DFT results

| Compound | Symmetry | Case | Functional | Remark | Result | experimental value |
|---|---|---|---|---|---|---|
| MoV₂O₅ | C2/c, monoclinic | - | r2SCAN+U | - | formation energy -2.32 eV/atom | - |
| HfFeRh2 | I4/mmm | - | DFT (r2SCAN) | - | bulk modulus 198 GPa | - |
| VI₃ | P4₂/m, tetragonal | - | r2SCAN+U+rVV10 | - | formation energy -0.53 eV/atom | VI3 (phase not stated): formation enthalpy -280.3 kJ/mol (298 K) |
| Fe₂MnS₄ | I4̄, tetragonal | - | DFT (r2SCAN) | - | density 3.28 g/cm³; cohesive energy 4.15 eV/atom | - |
| TiVO₇N | Pbca, orthorhombic | - | r2SCAN+rVV10 | - | volume 13.7 Å³/atom | - |
| VPtSbS₆ | C2/m, monoclinic | - | r2SCAN+rVV10 | the magnetic order is undecided | net magnetic moment 0.00 μB/atom | - |
| WOCl₃ | P4̄2₁m, tetragonal | - | r2SCAN+U+rVV10 | the magnetic order is undecided | largest atomic moment 0.36 μB; magnetisation 0.00 T; lead of parallel spins over the best other order 0.0 meV per magnetic atom | - |
| Be5SiC2N2 | Pmmn | (201) surface | DFT (r2SCAN) | - | surface energy 1.49 J/m2 | - |
| AuAgSrGe | I4/mmm, tetragonal | - | DFT (r2SCAN) | - | formation energy -0.42 eV/atom | - |
| KFeH4P4O14 | P-1 | - | r2SCAN+U+rVV10 | - | shear modulus 26 GPa; Young's modulus 63 GPa | - |
| CaC₂ | I4/mmm, tetragonal | - | DFT (r2SCAN) | - | net magnetic moment 0.00 μB/atom | - |
| Sn₅C | Pmma, orthorhombic | - | DFT (r2SCAN) | - | volume 30.9 Å³/atom | - |
| Cu₄MnC₂S₂ | P1̄, triclinic | - | r2SCAN+rVV10 | the magnetic order is undecided | largest atomic moment 4.03 μB; magnetisation 0.17 T; size of the spin polarisation at Fermi level 54 %; lead of parallel spins over the best other order -52.9 meV per magnetic atom | - |
| PaLaBa₂O₆ | Fm3̄m, cubic | - | hybrid DFT (HSE06) | - | calculated band gap 5.02 eV | - |
| NaInTe2 | I-42d | - | r2SCAN+rVV10 | - | calculated band gap 1.77 eV | - |
| MgSc2WO4N2 | P1 | - | DFT (r2SCAN) | - | volume 11.4 Å³/atom | - |
| K₂CsAs | Fm3̄m, cubic | - | diffusion Monte Carlo on cohesion (with LDA's fixed nodes) | - | cohesive energy by diffusion Monte Carlo 1.84 eV per atom | - |
| V₆MgS₁₂ | P2₁/m, monoclinic | double counting: fixed, bands: r2scan, kelvin: 600 | r2SCAN+DMFT at 600 K with a fixed double counting | - | magnetic ions' share of the states at the poorer edge of the gap by DMFT, taken as 0 if there is no gap or a wide band sets it 0.00 % | - |
| Cr₂Ni₂Se₅ | C2/c, monoclinic | - | r2SCAN+rVV10 | - | largest atomic moment 2.80 μB; magnetisation 0.00 T; lead of parallel spins over the best other order -85 meV per magnetic atom | - |
| HfScSi | Pmc2₁, orthorhombic | - | DFT (r2SCAN) | - | net magnetic moment 0.00 μB/atom | - |
| Ni₂NbHf | R3̄m, rhombohedral | spin-restricted | DFT (r2SCAN) | - | volume 14.8 Å³/atom | - |
| SnCo₂NiO₆ | R3̄, rhombohedral | - | r2SCAN+U+rVV10 | - | volume 9.7 Å³/atom | - |
| Ga2O | P-1 | - | DFT (r2SCAN) | - | density 5.42 g/cm³; energy above competing phases 51 meV/atom; cohesive energy 3.97 eV/atom; states at Fermi level 0.11 per eV per atom | Ga2O (phase not stated): density 4.77 g/cm³ |
| InCu₃O₃ | P1̄, triclinic | - | DFT (r2SCAN) | - | density 6.79 g/cm³; energy above competing phases 90 meV/atom; cohesive energy 4.13 eV/atom | - |
| ordered W₄.₇₅Mo₀.₂₅Si | Pmmm, orthorhombic | - | DFT (r2SCAN) | - | density 16.71 g/cm³; energy above competing phases 146 meV/atom; cohesive energy 7.27 eV/atom; states at Fermi level 0.48 per eV per atom | - |
| TiPbO₄ | Pbca, orthorhombic | - | r2SCAN+rVV10 | - | density 7.72 g/cm³; energy above competing phases 38 meV/atom; cohesive energy 5.40 eV/atom | - |
| Mn₂SiTe₄ | I4̄, tetragonal | - | derived from the RPA on the spins' coupling (on r2SCAN+U's orbitals) | - | lead of the best antiparallel order over parallel spins by the RPA 34 meV per magnetic atom | - |
| TaScO₃S | P1̄, triclinic | - | r2SCAN+rVV10 | - | density 6.03 g/cm³; energy above competing phases 70 meV/atom; cohesive energy 7.00 eV/atom | - |
| ScMgNaTeO₆ | P2₁, monoclinic | - | DFT (r2SCAN) | - | density 4.81 g/cm³; energy above competing phases 14 meV/atom; cohesive energy 4.98 eV/atom | - |
| Co₂ThSi₂ | I4/mmm, tetragonal | - | DFT (r2SCAN) | - | volume 15.7 Å³/atom | - |
| SnFeNiMgSe₄ | Pmmm, orthorhombic | - | r2SCAN+rVV10 | - | volume 21.9 Å³/atom | - |
| SnIn₂Ba₂N₄ | P2₁/m, monoclinic | - | DFT (r2SCAN) | - | volume 23.7 Å³/atom | - |